Computed values

## TaVN2 [#51]
PBEsol results
density: 11.26 g/cm³
mean distance to the nearest neighbour: 2.122 Å
lattice constant a: 5.583 Å
lattice constant b: 2.833 Å
lattice constant c: 4.849 Å
mean distance from the V site to its 6 nearest neighbours: 2.118 Å

## AgPt2Ga [#139]
PBEsol results
volume: 15.1 Å³/atom

## In4BiSb3 [#215], uniaxial strain ∥ [001]: +1.6%
vdW-DF2 results
volume: 41.3 Å³/atom

## Mg5Se2STe2 [#8]
PBEsol+D3(BJ) results
hole mass (harmonic mean over directions): 0.598 m_e
energy of mixing from Mg5Se3Te2 and Mg5S3Te2 in the Imm2 structure: 1.551 meV/atom